Simulation summary

gaseous BH2(NH2), name: aminoborane | ωB97M-V//ωB97X-D3(BJ) | N 2p component of the MO emptied upon vertical ionization: 83 % | B 2p component of the MO emptied upon vertical ionization: 14 % | rms radius of the hole orbital for vertical ionization: 1.1 Å
gaseous MoO2(NMe2)2, name: bis(dimethylamido)dioxomolybdenum | ωB97M-V//ωB97X-D3(BJ) | N 2p component of the MO emptied upon vertical ionization: 74 % | H 1s component of the MO emptied upon vertical ionization: 17 % | O 2p component of the MO emptied upon vertical ionization: 4 % | rms radius of the hole orbital for vertical ionization: 2.2 Å
gaseous GeMe3(NHtBu), name: (tert-butylamino)trimethylgermane | ωB97M-V//ωB97X-D3(BJ) | N 2p component of the MO emptied upon vertical ionization: 73 % | C 2p component of the MO emptied upon vertical ionization: 18 % | rms radius of the hole orbital for vertical ionization: 1.7 Å
gaseous tmeda, name: tetramethylethylenediamine | ωB97M-V//ωB97X-D3(BJ) | N 2p component of the MO emptied upon vertical ionization: 69 % | H 1s component of the MO emptied upon vertical ionization: 22 % | C 2p component of the MO emptied upon vertical ionization: 4 % | N 2s component of the MO emptied upon vertical ionization: 4 % | rms radius of the hole orbital for vertical ionization: 2.2 Å
gaseous WF6(NMe3), name: hexafluoro(trimethylamine)tungsten | ωB97M-V//ωB97X-D3(BJ) | N 2p component of the MO emptied upon vertical ionization: 51 % | H 1s component of the MO emptied upon vertical ionization: 18 % | F 2p component of the MO emptied upon vertical ionization: 10 % | C 2p component of the MO emptied upon vertical ionization: 10 % | W 5d component of the MO emptied upon vertical ionization: 6 % | rms radius of the hole orbital for vertical ionization: 1.8 Å
gaseous SbCl2(NMe2), name: dichloro(dimethylamido)antimony | ωB97M-V//ωB97X-D3(BJ) | N 2p component of the MO emptied upon vertical ionization: 68 % | H 1s component of the MO emptied upon vertical ionization: 16 % | Cl 3p component of the MO emptied upon vertical ionization: 6 % | rms radius of the hole orbital for vertical ionization: 1.6 Å
gaseous LaCl2(NHMe), name: dichloro(methylamido)lanthanum | ωB97M-V//ωB97X-D3(BJ) | N 2p component of the MO emptied upon vertical ionization: 75 % | H 1s component of the MO emptied upon vertical ionization: 10 % | La 5d component of the MO emptied upon vertical ionization: 9 % | rms radius of the hole orbital for vertical ionization: 1.4 Å
gaseous Cu(OH)(Me-amd), name: (N,N'-dimethylacetamidinato)(hydroxo)copper | ωB97M-V//ωB97X-D3(BJ) | N 2p component of the MO emptied upon vertical ionization: 83 % | H 1s component of the MO emptied upon vertical ionization: 10 % | rms radius of the hole orbital for vertical ionization: 1.8 Å
gaseous HfCl3(NSi2H6), name: trichloro(disilylamido)hafnium | ωB97M-V//ωB97X-D3(BJ) | N 2p component of the MO emptied upon vertical ionization: 60 % | H 1s component of the MO emptied upon vertical ionization: 25 % | Cl 3p component of the MO emptied upon vertical ionization: 7 % | rms radius of the hole orbital for vertical ionization: 2.0 Å
gaseous TaCl4(NHMe), name: tetrachloro(methylamido)tantalum | ωB97M-V//ωB97X-D3(BJ) | N 2p component of the MO emptied upon vertical ionization: 62 % | Cl 3p component of the MO emptied upon vertical ionization: 17 % | H 1s component of the MO emptied upon vertical ionization: 9 % | Ta 5d component of the MO emptied upon vertical ionization: 7 % | rms radius of the hole orbital for vertical ionization: 1.9 Å
gaseous TiF4(NHMe2), name: (dimethylamine)tetrafluorotitanium | ωB97M-V//ωB97X-D3(BJ) | N 2p component of the MO emptied upon vertical ionization: 56 % | H 1s component of the MO emptied upon vertical ionization: 17 % | C 2p component of the MO emptied upon vertical ionization: 9 % | F 2p component of the MO emptied upon vertical ionization: 9 % | rms radius of the hole orbital for vertical ionization: 1.7 Å
gaseous Ge(OH)(Me-amd), name: (N,N'-dimethylacetamidinato)(hydroxo)germanium | ωB97M-V//ωB97X-D3(BJ) | N 2p component of the MO emptied upon vertical ionization: 86 % | H 1s component of the MO emptied upon vertical ionization: 10 % | rms radius of the hole orbital for vertical ionization: 1.8 Å
gaseous InMe2(NHtBu), name: (tert-butylamido)dimethylindium | ωB97M-V//ωB97X-D3(BJ) | N 2p component of the MO emptied upon vertical ionization: 78 % | C 2p component of the MO emptied upon vertical ionization: 9 % | In 5p component of the MO emptied upon vertical ionization: 6 % | rms radius of the hole orbital for vertical ionization: 1.5 Å
gaseous InF3(NHMe2), name: (dimethylamine)trifluoroindium | ωB97M-V//ωB97X-D3(BJ) | N 2p component of the MO emptied upon vertical ionization: 49 % | F 2p component of the MO emptied upon vertical ionization: 20 % | H 1s component of the MO emptied upon vertical ionization: 15 % | C 2p component of the MO emptied upon vertical ionization: 9 % | rms radius of the hole orbital for vertical ionization: 1.9 Å
gaseous Li(Me-amd), name: (N,N'-dimethylacetamidinato)lithium | ωB97M-V//ωB97X-D3(BJ) | N 2p component of the MO emptied upon vertical ionization: 87 % | H 1s component of the MO emptied upon vertical ionization: 10 % | rms radius of the hole orbital for vertical ionization: 1.8 Å
gaseous Al(NEt2)3, name: tris(diethylamido)aluminium | ωB97M-V//ωB97X-D3(BJ) | N 2p component of the MO emptied upon vertical ionization: 75 % | H 1s component of the MO emptied upon vertical ionization: 12 % | C 2p component of the MO emptied upon vertical ionization: 8 % | rms radius of the hole orbital for vertical ionization: 1.9 Å